Computed values

crystal & space group & case & method & remark & result \\
\hline
monoclinic HfO2 & P21/c & Au on Hf's site, net spin 0 μB at charge -1 and 1 μB at charge -2 & DD-r2SCAN & the host also self-traps holes; such barriers missed their lab check, and real ones can be far lower & classical barrier for hole capture at charge state -2 (configuration-coordinate diagram) 1.32 eV; Marcus barrier height for hole trapping at the defect with charge -2 0.95 eV \\
beta-silicon nitride & P6$_{3}$/m, hexagonal & V$_{N}$-Ge$_{Si}$ associate, N site surrounded by 3 Si atoms averaging 1.73 Å away, m$_{tot}$(q = +1) = 0 μB, m$_{tot}$(q = 0) = 1 μB, q = +1 not in its ground-state configuration & DD-r2SCAN & from an extrapolated curve; such barriers missed their lab check, and real ones can be far lower & classical barrier for electron capture at charge state +1 (configuration-coordinate diagram) 1.26 eV \\
gallium nitride & - & Nb$_{Ga}$ center, spin magnetic moments of 0 and 1 μB in charge states +2 and +1, respectively & HISS & from an extrapolated curve; such barriers missed their lab check, and real ones can be far lower & classical barrier for electron capture at charge state +2 (configuration-coordinate diagram) 0.22 eV \\
silicon & - & Co$_{Si}$ center, spin magnetic moments of 2 and 3 μB in charge states -1 and -2, respectively & DD-r2SCAN & such barriers missed their lab check, and real ones can be far lower & classical barrier for electron capture at charge state -1 (configuration-coordinate diagram) 0.01 eV; Marcus barrier for electron capture in charge state -1 0.01 eV; Marcus barrier height for hole trapping at the defect with charge -2 1.50 eV \\
4H-silicon carbide & P6$_{3}$mc, hexagonal & Cd$_{Si}$ center, at a hexagonal (h) Si lattice site, total spin moment 2 μB in the 0 charge state and 1 μB in the -1 charge state & HSE06 & the carrier changes its orbital on the way; from an extrapolated curve; such barriers missed their lab check, and real ones can be far lower & classical barrier for hole capture at charge state -1 (configuration-coordinate diagram) 0.43 eV \\
quartz (silica) & P3$_{2}$21, trigonal & Re$_{Si}$ center, total magnetization (μB): 4 for q = -1, 3 for q = -2, metastable minimum for q = -1 & HSE06 & a lower electronic state was found; the carrier changes its orbital on the way; one vibration describes it poorly; such barriers missed their lab check, and real ones can be far lower & classical barrier for electron capture at charge state -1 (configuration-coordinate diagram) 0.70 eV; Marcus barrier for electron capture in charge state -1 0.12 eV; Marcus barrier height for hole trapping at the defect with charge -2 0.98 eV \\